First-principles data

Compound	Case	Functional	Number of unpaired spins in charge state +3	Number of unpaired spins in charge state +2	Number of unpaired spins in charge state +1	Number of unpaired spins in charge state 0	Number of unpaired spins in charge state -1
beta-MgSO₄	substitutional vanadium on the magnesium site	r2SCAN with HSE06 band edges	0.00	1	2	3	4